Simulation summary

Ni3GeSi5 [Imm2, orthorhombic], H at an interstitial site / r²SCAN / binding energy of one added H atom -1.58 eV / volume that one added H atom takes up 7.0 Å³ / change of the cell's net moment with one H atom added 0.00 μB
Sc3Ni [Pnma, orthorhombic] / r²SCAN / shear modulus 26 GPa / Young's modulus 70 GPa
Al4Sb2Te3 [Imm2] / HSE06 / computed band gap 1.58 eV
PbLaS [P4/nmm] / HSE06 with spin-orbit coupling / narrowing of HSE06's band gap by spin-orbit coupling 0.00 eV
RaTe [Cmcm] / HSE06+D3 / computed band gap 2.22 eV
CaMg3S4 [Pmn21, orthorhombic] / HSE06 / computed band gap 4.33 eV
Ba3ZnO4 [Pmm2, orthorhombic] / r²SCAN / shear modulus 31 GPa / Young's modulus 82 GPa
Zr4CuAl7 [R-3m], (02-21) surface / r²SCAN / surface energy 1.85 J/m²
CeHfO4 [Fd-3m, cubic], ion: Cu, by: interstitial, directions: 1 / r²SCAN (on a learned potential's structures, which DFT didn't relax again where its forces were small, with any size correction from that potential's own relaxations) / migration barrier for interstitial Cu along the easiest path 1.82 eV
Ba2ZnHfSnO3 [P4/nmm, tetragonal] / r²SCAN / density 7.42 g/cm³ / energy above competing phases 180 meV/atom / cohesive energy 5.30 eV/atom / states at Fermi level 0.11 per eV per atom
LaReO4(CO3) [P21/c, monoclinic], (100) slab / r²SCAN+rVV10 / surface energy 0.47 J/m²
MoGaAl(111) slab [Cmcm, orthorhombic] / r²SCAN / work function 4.48 eV